Calculated properties

monoclinic HfO2, N_{O}, O site, CN = 3 (Hf), d_avg = 2.08 Å, M = 1 μB (q = 0), 0 μB (q = -1), metastable at q = -1; HSE06 hybrid DFT (remark: one charge is never the lowest (negative U); such energies were too low in their lab check); vertical transition energy for radiative electron capture, initial charge state 0 2.38 eV; vertical excitation energy from the defect level to the CBM, initial charge state -1 4.72 eV